Compound & System & Theory & Remark & Result \\
\hline
amorphous HfO2 with 6.7 F per nm² & MoO2Cl2 adsorbed, 1.19 nm² cell & r2SCAN+rVV10 & not checked against measurements; includes a rearrangement of the surface; one patch of a glass that a learned potential made; the slab has a lower form & molecular E_ads, negative for exothermic adsorption -1.50 eV \\
amorphous SiO₂ surface with an OH density of 4.1 nm⁻² & bis(N,N'-diisopropylacetamidinato)cobalt adsorbed, 1.45 nm² cell & r2SCAN+rVV10 & one patch of a glass that a learned potential made; the slab has a lower form & change in the cell's dipole moment on adsorption (positive if its positive end points outward) 0.55 e Å; ΔE_ZPE of adsorption 0.07 eV; harmonic adsorption entropy at 250 °C and 1 bar -253 J/(mol K) \\
Ru(0001), with a quarter layer of O in hcp hollows (2×2) & bis(ethylcyclopentadienyl)ruthenium adsorbed on a full inhibitor layer of (dimethylamino)trimethylsilane (bound by SiMe3(NMe2) → SiC3H9* + C2H6N*; 1.1 per nm²), 1.76 nm² cell & optB88-vdW//r2SCAN+rVV10 & not checked against measurements & molecular E_ads, negative for exothermic adsorption -1.17 eV \\
Cu(111) (clean surface) & reaction HfCp2Me2 → Hf(C5H5)2Me* + Me* (HfCp2Me2 = bis(cyclopentadienyl)dimethylhafnium) at a full inhibitor layer of butanethiol (bound by BuSH → C4H9S* + ½ H2; 6.1 per nm²), less one molecule per cell,, 1.48 nm² cell, gas at 10 Pa & transition-state theory on optB88-vdW//r2SCAN+rVV10 & not checked against measurements; from a constrained structure, not a true saddle; with estimated vibrations & log10 of the forward rate constant from the adsorbed state (s⁻¹) at 250 °C -26.3 \\
TiN(100) (clean surface) & full inhibitor layer of (dimethylamino)dimethyl(octyl)silane (bound by SiMe2(nOct)(NMe2) → SiC12H28N* + ½ H2), 1.78 nm² cell, 1.1 molecules per nm² & r2SCAN+rVV10 & this layer may not form & maximum pinhole diameter after loss of the most weakly bound molecule 7.2 Å; θ_vdW 0.84; largest pinhole diameter 2.3 Å; mean top-atom height of the adsorbed molecules above the surface 5.7 Å \\
W(110) (clean surface) & reaction C2H5S* + H2O → EtSH + OH* at a full inhibitor layer of ethanethiol (bound by EtSH → C2H5S* + ½ H2; 6.1 per nm²), 1.48 nm² cell, gas at 10 Pa & transition-state theory on r2SCAN+rVV10 & this method missed its lab check on layers' densities and losses; the loss may only thin the layer & log10 of the net rate per site in s⁻¹ at 150 °C, ignoring competing reactions -11.2; log10 of the net rate per site in s⁻¹ at 250 °C, ignoring competing reactions -8.0; log10 of the net rate per site in s⁻¹ at 350 °C, ignoring competing reactions -5.9; log10 of the net rate per site in s⁻¹ at 450 °C, ignoring competing reactions -4.4 \\
W native oxide, modeled as a-WO₃ with 4.1 OH/nm² & reaction O-H* + MoO2Cl2 → O-MoO2Cl* + HCl at a full inhibitor layer of trimethoxy(propyl)silane (bound by Si(nPr)(OMe)3 + H* → SiC5H13O2* + CH4O; 2.0 per nm²), less one molecule per cell,, 1.46 nm² cell & r2SCAN+rVV10 & not checked against measurements; from a constrained structure, not a true saddle; one patch of a glass that a learned potential made & energy of the transition state with respect to the separated reactants -0.47 eV; E_a from the adsorbed state 0.43 eV; change in transition-state energy on inhibition, inhibited minus uninhibited, most favourable site on each surface -0.18 eV \\
Mo(110) (clean surface) & reaction Si(NCO)4 → Si(NCO)3* + NCO* at a full inhibitor layer of butanethiol (bound by BuSH → C4H9S* + ½ H2; 5.9 per nm²), 1.54 nm² cell & r2SCAN+rVV10 & not checked against measurements; the inhibitors move aside, over an unknown barrier; the top may be a constrained point on the way into the layer & energy of the transition state with respect to the separated reactants 2.65 eV; change in transition-state energy on inhibition, inhibited minus uninhibited, most favourable site on each surface 6.84 eV \\